InGaZnO4 quenched into the amorphous state at 3 K ps⁻¹, Ga atom (neighbours O at 1.82, 1.82 and 1.89 Å; nearest metal In at 2.81 Å; 1.9 Å from the defect) with the most spin in its sphere at an O vacancy holding one H (charge 0; as H on metal; the missing O was bonded to 2 In, 1 Ga and 1 Zn; nearest metals Zn at 1.9 Å, Ga at 1.9 Å, In at 2.0 Å, In at 2.4 Å and Zn at 3.2 Å) by LAK on r²SCAN geometries (remark: not checked against measurements; a learned potential made the glass; it may ionize in a larger cell; the isotropic part lacks core polarization; this form is never the stable one in HSE06) => A_iso(⁶⁹Ga) 1331 MHz, ⁶⁹Ga principal hyperfine coupling (smallest in magnitude) 1262 MHz, ⁶⁹Ga hyperfine principal value (intermediate in magnitude) 1264 MHz, ⁶⁹Ga HFC tensor principal value of greatest magnitude 1468 MHz
TMA/Ag(111) (clean surface), molecularly adsorbed at 0.87 per nm² by vdW-DF2 (remark: the same calculation in r2SCAN+rVV10 missed its lab check) => adsorption energy relative to ½ Al2Me6 -0.21 eV
manganese-doped Hf0.5Zr0.5O2 in the polar Pca2_1 phase, Mn on 3.12% of cation sites with compensating V_O on 1.56% of O sites, 0 GPa, one Zr16Hf15MnO63 quasirandom supercell, spatially uniform +P to −P switching, cross-plane oxygen motion through Pbcm by PBEsol (remark: the same calculation in r2SCAN+rVV10 missed its lab check; real films switch at far lower fields) => intrinsic coercive field from the maximum slope of the switching path, forward 15.9 MV/cm, intrinsic coercive field from the maximum slope of the switching path, backward 15.9 MV/cm
Pca2₁ ZrO2 with 12.5% Ta on cation sites and 6.25% N on anion sites, mechanically free, single Zr28Ta4O60N4 SQS, monodomain, long axis as 1, polarization as 3, sign of P taken from the fluorite reference by r²SCAN+rVV10 => clamped-ion piezoelectric constant e33 0.65 C/m2, internal-strain part of the piezoelectric stress constant e33 -2.13 C/m2, frozen-ion elastic constant C33 440 GPa
gaseous CdF2⁺, doublet, cation of: cadmium difluoride by ωB97X-D3(BJ) => ZPE 0.060 eV
reaction CH2CHC* → CHCHC* + H* on Si-terminated ZrSi2(021) (axes c < a < b) by RPBE//rev-vdW-DF2 => Ea from the adsorbed reactant 1.07 eV
cubic gallium phosphide (GaP) in F-43m, No. 216, P vacancy at the intrinsic stacking fault on (111), charge state +1 by r²SCAN (VASP) (remark: not checked against measurements; a lower structure may be missing; uncertain by about 0.005 eV from the potential step across the fault) => dopant segregation energy at the site closest to the fault plane, taken from the side of the polar fault with the lower dopant energy, negative values meaning segregation is favored -0.077 eV
gaseous c-C5HF7, name: 1,3,3,4,4,5,5-heptafluorocyclopentene by binary-encounter-Bethe (BEB) theory on Hartree-Fock orbitals with an ωB97M-V threshold (remark: not checked against measurements) => position of the maximum in the electron ionisation cross-section 118 eV
scission by aqueous HF2⁻ of the Zr–N bond in a Zr(OH)3-NHZr(OH)3 cluster modeling the oxidized surface of zirconium nitride, microsolvated by 3 extra waters, 1 mol/L etchant, metal binds the entering ligand first by PBE0-D3(BJ)/SMD//B3LYP-D4 (remark: this method missed its lab check; no saddle was found, so a constrained structure stands in for it; includes the metal's uptake of water; the metal may hold too few waters; forms with a further bridge, which can be much lower, were left out) => ΔG‡ for Zr-N bond cleavage via TS3 measured from the separated reactants at 25 °C -122.4 kJ mol⁻¹
AlH2 adsorbed on Pt(111) by rev-vdW-DF2 (remark: a bond is so stretched that an adsorbate may be little more than its pieces) => closest Al(ads)–Pt(surf) contact 2.36 Å, closest H(ads)–Pt(surf) contact 1.60 Å
cubic calcium fluoride (CaF2) in Fm-3m, No. 225, As_Ca center by DD-RSH-CAM (remark: this charge state isn't settled) => r_min(As–F), charge state q = -1 2.10 Å, distance of the As atom from the lattice site, charge -1 1.14 Å, r_min(As–F), charge state q = -2 2.12 Å, distance of the As atom from the lattice site, charge -2 1.01 Å, r_min(As–F), charge state q = -3 2.22 Å, distance of the As atom from the lattice site, charge -3 1.18 Å
amorphous Ta2O5 with 4.7 OH per nm², inhibitor layer of aniline (bound by aniline + OH* → C6H6N* + H2O), 1.27 nm² cell by optB88-vdW//r²SCAN+rVV10 (remark: r2SCAN+rVV10 missed its lab check on layers' densities and losses; one patch of a glass that a learned potential made; the slab has a lower form) => stepwise reaction energy per added molecule for a coverage increase from 0 to 0.8 molecules/nm² -0.04 eV, stepwise reaction energy per added molecule for a coverage increase from 0.8 to 1.6 molecules/nm² -0.04 eV, stepwise reaction energy per added molecule for a coverage increase from 1.6 to 2.4 molecules/nm² -0.04 eV, stepwise reaction energy per added molecule for a coverage increase from 2.4 to 3.1 molecules/nm² -0.11 eV
NH2/H-terminated Si(100)-(2×1) (one of each per dimer, all NH2 on the same side of the dimer row), intact adsorbed InMe3, 0.85 nm⁻² coverage by r²SCAN on r²SCAN+rVV10 geometries => E_vac(with adsorbate) − E_vac(without adsorbate) 0.66 eV
reaction Ru(cymene)(tmm)* → Ru(CH2C(CH)CH2)(cymene)* + H* on Ru(0001) precovered with 10.1 H per nm², 1.59 nm² cell, cymene: p-cymene, tmm: trimethylenemethane by rev-vdW-DF2 (remark: this method missed its lab check on clean surfaces' barriers; the search may have missed a lower arrangement of the layer; the clean surface's value is doubtful) => ETS(covered) − ETS(clean), both relative to the gas phase 0.21 eV
oxygen vacancy (V_O) in amorphous indium gallium oxide with In:Ga = 1:5, number of atoms: 180, sample index: 7 by r²SCAN (remark: a learned potential made the glass; not checked against measurements; the RPA puts such levels lower in energy) => (+2/0) charge transition level below the conduction band minimum, between the most stable site of each charge state -0.22 eV
5-layer stack of WS2 in AbA BcB CaC AcA CaC stacking, stacking order: bottom → top, anions: uppercase by rev-vdW-DF2 (remark: not checked against measurements) => vacuum-aligned VBM (upper-side vacuum) -5.383 eV, conduction band edge Ec relative to the vacuum level on the upper side -4.319 eV
isolated system of one neutral rubidium atom and one neutral bismuth atom, pair energy minus the sum of the isolated-atom energies, lowest state found by scalar-relativistic LDA (remark: not checked against measurements; lacks spin-orbit coupling, which matters here) => potential energy of interaction with the atoms 1.1 Å apart 187.9 eV, potential energy of interaction with the atoms 1.2 Å apart 126.9 eV, potential energy of interaction with the atoms 1.3 Å apart 86.92 eV, potential energy of interaction with the atoms 1.4 Å apart 60.00 eV, potential energy of interaction with the atoms 1.5 Å apart 41.51 eV, potential energy of interaction with the atoms 1.6 Å apart 28.70 eV
isolated system of one neutral tin atom and one neutral iridium atom, head-on approach along the lowest potential curve found, at the stated c.m. energy by scalar-relativistic ωB97M-V (remark: not checked against measurements; lacks spin-orbit coupling, which matters here) => distance of closest approach r0 at E = 1 eV 1.921 Å, distance of closest approach r0 at E = 3 eV 1.860 Å, distance of closest approach r0 at E = 10 eV 1.716 Å, distance of closest approach r0 at E = 30 eV 1.514 Å, distance of closest approach r0 at E = 100 eV 1.252 Å, distance of closest approach r0 at E = 300 eV 1.002 Å
isolated system of one neutral barium atom and one neutral mercury atom, in the lowest electronic state located by scalar-relativistic r²SCAN => energy of the highest occupied orbital at an internuclear distance of 1.5 Å -3.09 eV, energy of the highest occupied orbital at an internuclear distance of 1.6 Å -2.99 eV, energy of the highest occupied orbital at an internuclear distance of 1.8 Å -2.76 eV, energy of the highest occupied orbital at an internuclear distance of 2 Å -2.54 eV, energy of the highest occupied orbital at an internuclear distance of 2.2 Å -2.37 eV, energy of the highest occupied orbital at an internuclear distance of 2.4 Å -2.91 eV
amorphous In-Zn oxide (In:Zn = 1:3), In atom (bonded to 6 O at 2.05 to 2.57 Å), defect-free, quenched sample 3 by r²SCAN with semicore states (remark: such values missed their lab check, which had only other elements; a learned potential made the glass) => ¹¹⁵In NQCC (C_Q) -304 MHz
gas-phase reaction SiH2(CH3)2 → SiH(CH3)2 + H by ωB97M(2)//PBE0-D3(BJ) (remark: not checked against measurements) => reaction enthalpy at 298 K 393.8 kJ mol⁻¹
Cu(100) (clean surface), ordered monolayer of the phosphonic acid C12H27O3P (R-PO(OH)2 → RPO3H* + ½ H2, R = dodecyl) by rev-vdW-DF2 (remark: not checked against measurements; a small difference, which magnifies errors; at one density or more, a proton has passed between the heads, so the equation gives their average form) => ΔE_rxn per additional molecule for a coverage change from 4.51 to 5.26 nm⁻² (exothermic if negative) -2.4 eV
a-InGaZnO (In:Ga:Zn = 2:2:1), Ga atom (bonded to 4 O; 3.59 Å from the defect) at interstitial H (charge +1; as a hydroxyl; nearest metals Ga at 2.3 Å, Zn at 2.5 Å, Zn at 2.9 Å, In at 3.0 Å and In at 3.1 Å) by HSE06 on r²SCAN geometries (remark: such values missed their lab check; a learned potential made the glass) => C_Q(⁷¹Ga) 15.5 MHz
Rh in Fm-3m, in shear on (111) along [1-10], other stresses relaxed by r²SCAN => true stress in shear at 17.5% strain 13.6 GPa
aqueous-phase [Ba(HO2)(OH)(H2O)6], distorted dodecahedral, singlet, ligand bound by 1 O, protonated at O; ligand, in any protonation state: peroxide by ωB97M-V/SMD//B3LYP-D4 with no outer waters => net atomic charge of barium from intrinsic atomic orbitals 1.84 e, HO2 ligand group charge from intrinsic atomic orbital analysis -0.75 e, average net charge per water ligand from IAO population analysis -0.04 e, IAO fragment charge of the hydroxido ligand -0.83 e, IAO charge on the most positive H 0.423 e
Si3Ge (P-4m2) with Al on 3.12% of the Ge sites (3.8×10²⁰ cm⁻³), ordered alloy, periodic array of neutral dopants, at the undoped r2SCAN lattice, no spin-orbit coupling by HSE06 on r²SCAN geometries (remark: not checked against measurements) => energy of the conduction valley at 0.33 of the way from Γ to Z relative to the band edge (undoped host) 0.180 eV, change on doping in the energy of the conduction valley at 0.33 of the way from Γ to Z relative to the band edge -0.010 eV
a-Al2O3 (7.2 OH/nm²), band of the umbrella of CH3 bonded to Si (3 modes per cell) at the reacting site after the step O-H* + SiMe3(NMe2) → O-SiMe3* + HNMe2, lateral cell size 1.1 nm² by PBEsol (remark: not checked against measurements; one small patch, and a learned potential made the glass; the product may have lower forms; rough, from few k-points) => infrared intensity per cell, sum of the two in-plane polarizations 130 km/mol
CN-covered N-terminated ε-TaN(10-11) surface, simulation cell of 1.12 nm² in the surface plane by RPBE//rev-vdW-DF2 (remark: not checked against measurements; lies above a mixture of thinner and denser layers in rev-vdW-DF2) => E_f/adsorbate (mean) at 8.9 per nm², gas references CH4, NH3 and H2 2.81 eV
a-InGaZnO (In:Ga:Zn = 1:2:1), O atom (neighbours Ga at 1.81 Å (which has 4 O), Zn at 1.94 Å (5 O), Zn at 2.10 Å (4 O); 3.42 Å from the defect) at interstitial H (charge -1; as H on metal; nearest metals Zn at 1.8 Å, In at 1.9 Å, Zn at 2.8 Å, Ga at 3.0 Å and Zn at 3.2 Å) by HSE06 on r²SCAN geometries (remark: such values missed their lab check; a learned potential made the glass; usually not the lowest form at this charge; includes a lasting rearrangement of the glass; the sign means little, as η is near 1) => ¹⁷O quadrupole coupling C_Q (eQV_zz/h) 4.07 MHz, EFG asymmetry parameter η 0.93
otherwise H-covered 4H-SiC(0001) with bilayer steps, reaction SiCl4(g) → SiCl3* + Cl* (dissociative adsorption) at two neighbouring atoms of a step's edge (bare C and bare C), 2.62 nm² cell by r²SCAN+rVV10 (remark: this method missed its lab check on barriers; a spin crossing wasn't calculated) => transition-state energy relative to the adsorbed state 1.68 eV, ETS − E(separated reactants) 1.33 eV, activation energy for the back reaction 2.38 eV, overall kinetic barrier (largest cumulative energy climb between any state and a later one) 1.68 eV
amorphous HfSiO4, reaction Si-O + H2O → Si-OH + H-O of one molecule with one Si-O bond, at one 1.62 Å bond picked as typical, with the attacked Si bonded to 4 O, and the leaving O to 2 Si at an angle of 140° to the bond by rev-vdW-DF2 on r²SCAN+rVV10 geometries (remark: barely checked against measurements; a learned potential made the glass; probably about 0.2 eV too low, to judge by coupled cluster on molecules; the search is unsure in glasses with a metal; the highest of 2 saddles) => transition-state energy relative to the gas-phase molecule and pristine glass 1.49 eV
oxygen vacancy with incorporated nitrogen near the interface of amorphous SiO2 on amorphous InGaZnO4, model 2, 0.5 Å into the a-InGaZnO4 from interface 1 by HISS (remark: one site in one model; includes a wider rearrangement of the stack; not checked against measurements) => Eb(N) at constant q = +1 (vs. free N atom, Eb > 0 means bound) 2.69 eV, Eb(N) at constant q = 0 (vs. free N atom, Eb > 0 means bound) 4.82 eV, detachment energy of nitrogen as a free atom when the Fermi level lies at the conduction band edge of amorphous InGaZnO4 5.84 eV